Computed values

Sc2S2Se (I-4m2), at 3 GPa; WC; volume per atom 22.8 A^3/atom
La₅Sn₃ (P6₃/mcm); r²SCAN; E_f -0.83 eV/atom
GeSc₄Te₇ (P3̄m1), (0001) biaxial strain, ε∥ = +1.6%, ε⊥ = 0; rev-vdW-DF2; reciprocal of the direction-averaged inverse hole effective mass 0.461 mₑ; energy relative to the unstrained structure 3.799 meV atom⁻¹; average in-plane stress (σxx + σyy)/2 (tensile > 0) 1.373 GPa
As2Sb2SeTe5 (Pm), +0.5% biaxial strain in the (001) plane; HSE06@PBE (remark: doubtful: the k-points may have missed a band edge, or a crossing of bands); calculated bandgap 0.33 eV